Computed values

formula	symmetry	case	functional	remark	result
MgIr4NiGa2	P4/mmm, no. 123	neutral antisite Ir on the Ni sublattice (Ir_Ni), supercell size: 32 atoms	PBEsol+DMFT	-	largest long-lived d-shell local moment in the paramagnetic state 0.447 Bohr magnetons; largest instantaneous d-electron local moment 1.081 Bohr magnetons
Ni3Sn2In	Cmcm	-	PBEsol+DMFT	-	largest long-lived d-shell local moment in the paramagnetic state 0.050 Bohr magnetons; largest instantaneous d-electron local moment 0.968 Bohr magnetons; QP mass enhancement 1.206
Sc5MnCu4	P4/mmm	-	PBEsol+DMFT	-	largest long-lived d-shell local moment in the paramagnetic state 3.265 Bohr magnetons; largest instantaneous d-electron local moment 3.468 Bohr magnetons
TiAl2	Cmmm, no. 65	Ru incorporated on the Al sublattice (Ru_Al) (site 1 of 3), 12.5% Ru doping	PBEsol+DMFT	-	largest long-lived d-shell local moment in the paramagnetic state 0.216 Bohr magnetons; largest instantaneous d-electron local moment 1.646 Bohr magnetons
RuAsP	P2/m, no. 10	Sn incorporated on the As sublattice (Sn_As), 1 out of 8	PBEsol+DMFT	-	largest long-lived d-shell local moment in the paramagnetic state 0.064 Bohr magnetons; largest instantaneous d-electron local moment 1.427 Bohr magnetons
wurtzite zinc(II) selenide	-	Fe incorporated on the Zn sublattice (Fe_Zn), 25% Fe doping	PBEsol+DMFT	-	largest long-lived d-shell local moment in the paramagnetic state 3.817 Bohr magnetons; largest instantaneous d-electron local moment 3.845 Bohr magnetons
langasite Ba3Fe3Si2NbO14	-	B incorporated on the Si sublattice (B_Si), 1 out of 4	PBEsol+DMFT	not the ground state	largest long-lived d-shell local moment in the paramagnetic state 4.665 Bohr magnetons; largest instantaneous d-electron local moment 4.697 Bohr magnetons
Heusler MnCo2Ge	-	Na incorporated on the Ge sublattice (Na_Ge), 25% Na doping	PBEsol+DMFT	-	largest long-lived d-shell local moment in the paramagnetic state 3.414 Bohr magnetons; largest instantaneous d-electron local moment 3.591 Bohr magnetons
Na2H4NiSe2O10	P-1	-	PBEsol+DMFT	-	largest long-lived d-shell local moment in the paramagnetic state 1.880 Bohr magnetons; largest instantaneous d-electron local moment 1.913 Bohr magnetons
RhPtNi2	I-4m2	(100) surface, 3.6 Å film	PBEsol+DMFT	-	largest long-lived d-shell local moment in the paramagnetic state 0.615 Bohr magnetons; largest instantaneous d-electron local moment 1.292 Bohr magnetons; QP mass enhancement 2.205
V2GaC	P63/mmc, no. 194	Sb incorporated on the Ga sublattice (Sb_Ga), 1 out of 8	PBEsol+DMFT	-	largest long-lived d-shell local moment in the paramagnetic state 0.161 Bohr magnetons; largest instantaneous d-electron local moment 1.805 Bohr magnetons
Fe5GaP	P4/mmm, no. 123	-	PBEsol+DMFT	-	largest long-lived d-shell local moment in the paramagnetic state 1.972 Bohr magnetons; largest instantaneous d-electron local moment 2.384 Bohr magnetons
YMnGe	Pnma, no. 62	-	PBEsol+DMFT	-	largest long-lived d-shell local moment in the paramagnetic state 3.109 Bohr magnetons; largest instantaneous d-electron local moment 3.362 Bohr magnetons
Mn2AlSi	P4/mmm, no. 123	(110) slab, t_film = 6.1 Å	PBEsol+DMFT	-	largest long-lived d-shell local moment in the paramagnetic state 2.719 Bohr magnetons; largest instantaneous d-electron local moment 3.075 Bohr magnetons
HfFe6Ga6	Immm, no. 71	neutral antisite Hf on the Ga sublattice (Hf_Ga) (site 1 of 3), supercell size: 26 atoms	PBEsol+DMFT	-	largest long-lived d-shell local moment in the paramagnetic state 1.654 Bohr magnetons; largest instantaneous d-electron local moment 2.254 Bohr magnetons
Co7Ga	Fm-3m, no. 225	Si incorporated on the Ga sublattice (Si_Ga), 1 out of 4	PBEsol+DMFT	-	largest long-lived d-shell local moment in the paramagnetic state 0.748 Bohr magnetons; largest instantaneous d-electron local moment 1.624 Bohr magnetons